Computed values

With r2SCAN, we obtain for V_O with 2 N substituted for 2 adjacent O near the amorphous SiO2/amorphous InGaZnO4 interface (model 2) (3.2 Å into the amorphous InGaZnO4 from interface 1) (remark: one site in one model; one charge is only metastable; the glass itself may hold the carrier; the defect moves or rebonds away from this site; includes a wider rearrangement of the stack; the same calculation in HSE06 missed its lab check) an ε(+3/+2) − E_VBM, a-InGaZnO4 of 1.59 eV and an ε(+2/+1) − E_VBM, a-InGaZnO4 of 1.61 eV. Calculations on a slab model of the monoclinic Hf0.5Zr0.5O2 (-111) surface (P21/c, free-standing, 5 cation layers) (Hf and Zr in alternate planes, with 1 H2O taken up on each face per 44 Å² cell) with one-shot HSE06 on r2SCAN+rVV10 orbitals and geometries (remark: not checked against measurements; sensitive to the arrangement of H) yield an IP − IP_bare (each from the bulk valence band edge and averaged over both faces) of -0.48 eV.